Computed values

DFT (r2SCAN) run on α-Ge, substitutional antimony, at the measured lattice, charge +1 (remark: such values missed their lab check; one k-point can split like atoms by about 0.3 eV) finished: initial-state Ge 2p binding-energy shift from the perfect crystal (mean over 4 atoms 2.6 Å from the defect's centre) = 0.44 eV, initial-state Ge 2p binding-energy shift from the perfect crystal (mean over 9 atoms 4.0 Å from the defect's centre) = 0.23 eV, initial-state Ge 2p binding-energy shift from the perfect crystal (mean over 2 atoms 4.1 Å from the defect's centre) = 0.23 eV
DFT (r2SCAN) run on zinc-blende Si0.5Ge0.5, mercury at the silicon position, an ordered alloy, charge -2 (remark: such values missed their lab check; one k-point can split like atoms by about 0.3 eV) finished: initial-state Ge 2p binding-energy shift from the perfect crystal (mean over 4 atoms 2.5 Å from the defect's centre) = -1.15 eV
DFT (r2SCAN) run on alpha-quartz GeO2 (space group P3121), S on O's site, charge 0 (remark: such values missed their lab check) finished: initial-state Ge 2p binding-energy shift from the perfect crystal (mean over 2 atoms 2.2 Å from the defect's centre) = 0.12 eV, initial-state O 1s binding-energy shift from the perfect crystal (one atom 3.0 Å from the defect's centre, the 3rd highest in value of 3 sorts there) = -0.17 eV, initial-state O 1s binding-energy shift from the perfect crystal (one atom 3.0 Å from the defect's centre, the 2nd highest in value of 3 sorts there) = -0.09 eV, initial-state O 1s binding-energy shift from the perfect crystal (one atom 3.0 Å from the defect's centre, the highest in value of 3 sorts there) = 0.00 eV, initial-state O 1s binding-energy shift from the perfect crystal (mean over 2 atoms 3.1 Å from the defect's centre, the lower in value of 2 sorts there) = -0.08 eV, initial-state O 1s binding-energy shift from the perfect crystal (one atom 3.1 Å from the defect's centre, the higher in value of 2 sorts there) = 0.03 eV